Simulation summary

Task: estimate the LDA result for BeTe (space group F-43m).
Answer: average volume per atom 21.6 Å³ per atom

Q: What does LDA give for YV2Ga2 (space group #139)?
A: The average volume per atom is 16.5 Å³ per atom.

Q: What does HSE give for K3ScCl6 (space group #148) (+0.8% strain applied along the [0001] axis)?
A: The average volume per atom is 31.3 Å³ per atom.

Task: estimate the r²SCAN result for Ti2HfNi (space group P4/mmm).
Answer: average volume per atom 16.3 Å³ per atom

Task: estimate the EAM (force field) result for AgAl4 (space group #139).
Answer: average volume per atom 16.6 Å³ per atom

Task: estimate the r²SCAN result for Al4NAsSb2 (space group R3m).
Answer: average volume per atom 22.7 Å³ per atom

Q: What does r²SCAN give for Al2Te3 (dialuminum tritelluride) (space group #109)?
A: The average volume per atom is 35.9 Å³ per atom.

Q: What does mBEEF give for Cd4SnSe5 (space group #139)?
A: The average volume per atom is 24.0 Å³ per atom.

Task: estimate the r2SCAN+SOC result for LaPtP (space group I41md).
Answer: average volume per atom 21.2 Å³ per atom

Task: estimate the PBEsol+D3 result for Cs3Cu3As2 (space group #166).
Answer: average volume per atom 28.2 Å³ per atom

Q: What does MACE-MPA-0+D3(BJ) (machine-learned potential) give for BaZn2O3 (space group #71)?
A: The average volume per atom is 13.6 Å³ per atom.

Task: estimate the vdW-DF3-opt2 result for AuAs (space group I4/mmm).
Answer: average volume per atom 20.0 Å³ per atom